rev-vdW-DF2 predicts that the reaction Si2H6* → 2 SiH3* on Mo/Si-terminated tetragonal MoSi2(110) (remark: this method missed its lab check; an adsorbate has partly split; it probably has a faster way to split) has an activation energy from the adsorbed reactant of 0.39 eV.
HSE06 hybrid DFT predicts that B on the O site in rock-salt MgO (+3 charge state, B relaxes to an interstitial-like position next to the vacated site) has a minimum principal value of the onsite force-constant tensor Φii of the boron atom of 23.9 eV/Å², a B self-force constant in the principal direction of intermediate stiffness of 27.0 eV/Å² and a largest eigenvalue of the on-site force-constant matrix of B of 27.0 eV/Å².
r2SCAN meta-GGA predicts that a hole-induced peroxide defect (self-trapped holes, net charge +2) in amorphous In-Ga-Zn oxide of atomic ratio In:Ga:Zn = 4:1:1 (on atoms at most a few Å from an O site at the VB maximum, starting bond distances to Zn/In/In = 1.98/2.05/2.13 Å) (remark: a learned potential made the glass; not checked against measurements, and a related check on crystals missed; a single hole may be bound too weakly; one site in one model; the holes would rather be in the valence band) has an effective Hubbard correlation energy U of the defect of -0.45 eV.
r2SCAN + Boltzmann transport with a constant mean free path predicts that B2 TiOs (space group Pm-3m) (r2SCAN structure) (remark: this method missed its lab check) has an ordinary Hall coefficient for ωcτ ≪ 1 at 295 K (RH < 0 for electrons) of 3.50 ×10⁻¹⁰ m³/C.